Computed values

Crystal  Space group  Case  Method  Remark  Result
HfO2  Pca21  Lu on Hf's site, net spin 2 μB at charge +1 and 1 μB at charge 0  HISS  the same atoms are lower as another defect; such values missed their lab check  E(q = +1, R_eq of q = 0) − E(q = +1, R_eq of q = +1) 1.18 eV; dimensionless Huang–Rhys coupling constant S for the defect relaxing in charge state +1 from its charge 0 geometry 37; effective vibrational energy ħΩ of the charge +1 state along the +1/0 configuration coordinate 26 meV; E(q = 0, R_eq of q = +1) − E(q = 0, R_eq of q = 0) 1.42 eV; dimensionless Huang–Rhys coupling constant S for the defect relaxing in charge state 0 from its charge +1 geometry 43; effective vibrational energy ħΩ of the charge 0 state along the +1/0 configuration coordinate 28 meV
alpha-quartz SiO2  P3221  point defect Re_Si, total magnetic moment 1 μB for q = 0 and 2 μB for q = -1, metastable configuration at q = -1  r²SCAN  such values missed their lab check  E(q = 0, R_eq of q = -1) − E(q = 0, R_eq of q = 0) 1.32 eV; dimensionless Huang–Rhys coupling constant S for the defect relaxing in charge state 0 from its charge -1 geometry 36; effective vibrational energy ħΩ of the charge 0 state along the 0/-1 configuration coordinate 30 meV; E(q = -1, R_eq of q = 0) − E(q = -1, R_eq of q = -1) 1.40 eV; dimensionless Huang–Rhys coupling constant S for the defect relaxing in charge state -1 from its charge 0 geometry 35; effective vibrational energy ħΩ of the charge -1 state along the 0/-1 configuration coordinate 33 meV
wurtzite GaN  P63mc  Ag on Ga's site, net spin 1 μB at charge -1 and 0 μB at charge -2, in a metastable form at charge -1  HSE  such values missed their lab check  E(q = -1, R_eq of q = -2) − E(q = -1, R_eq of q = -1) 0.44 eV; dimensionless Huang–Rhys coupling constant S for the defect relaxing in charge state -1 from its charge -2 geometry 8.3; effective vibrational energy ħΩ of the charge -1 state along the -1/-2 configuration coordinate 44 meV; E(q = -2, R_eq of q = -1) − E(q = -2, R_eq of q = -2) 0.47 eV; dimensionless Huang–Rhys coupling constant S for the defect relaxing in charge state -2 from its charge -1 geometry 9.0; effective vibrational energy ħΩ of the charge -2 state along the -1/-2 configuration coordinate 44 meV
4H-SiC  P63mc  interstitial H next to interstitial H, net spin 1 μB at charge -1 and 0 μB at charge -2  DD-r2SCAN  one charge is never the lowest (negative U); the pair isn't bound at some charges; such values missed their lab check  E(q = -1, R_eq of q = -2) − E(q = -1, R_eq of q = -1) 0.61 eV; dimensionless Huang–Rhys coupling constant S for the defect relaxing in charge state -1 from its charge -2 geometry 9.0; effective vibrational energy ħΩ of the charge -1 state along the -1/-2 configuration coordinate 63 meV; E(q = -2, R_eq of q = -1) − E(q = -2, R_eq of q = -2) 0.79 eV; dimensionless Huang–Rhys coupling constant S for the defect relaxing in charge state -2 from its charge -1 geometry 10; effective vibrational energy ħΩ of the charge -2 state along the -1/-2 configuration coordinate 73 meV
α-Al2O3  R-3c  interstitial C, net spin 0 μB at charge +4 and 1 μB at charge +3, in a metastable form at charge +3  HSE  the same atoms are lower as another defect; an unsure charge correction; from an extrapolated curve; such values missed their lab check  E(q = +3, R_eq of q = +4) − E(q = +3, R_eq of q = +3) 1.68 eV; dimensionless Huang–Rhys coupling constant S for the defect relaxing in charge state +3 from its charge +4 geometry 33
β-Si3N4  P63/m  interstitial O, net spin 1 μB at charge +1 and 0 μB at charge 0, in a metastable form at charge 0  r²SCAN  from an extrapolated curve; such values missed their lab check  E(q = +1, R_eq of q = 0) − E(q = +1, R_eq of q = +1) 0.76 eV; dimensionless Huang–Rhys coupling constant S for the defect relaxing in charge state +1 from its charge 0 geometry 11
diamond cubic Si  Fd-3m  Se on Si's site, net spin 0 μB at charge +2 and 1 μB at charge +1  HISS  such values missed their lab check  E(q = +2, R_eq of q = +1) − E(q = +2, R_eq of q = +2) 0.03 eV; dimensionless Huang–Rhys coupling constant S for the defect relaxing in charge state +2 from its charge +1 geometry 0.78; effective vibrational energy ħΩ of the charge +2 state along the +2/+1 configuration coordinate 38 meV; E(q = +1, R_eq of q = +2) − E(q = +1, R_eq of q = +1) 0.03 eV; dimensionless Huang–Rhys coupling constant S for the defect relaxing in charge state +1 from its charge +2 geometry 0.78; effective vibrational energy ħΩ of the charge +1 state along the +2/+1 configuration coordinate 38 meV